Computed values

Task: estimate the r²SCAN result for Zn$_4$FeHf$_5$ (P4/mmm, no. 123).
Answer: lowest optical phonon frequency at Γ (imaginary shown as negative) 44.34 cm^-1

Task: estimate the r²SCAN result for Ag3CuSe2 (Ibam).
Answer: average electron effective mass 0.22 m_0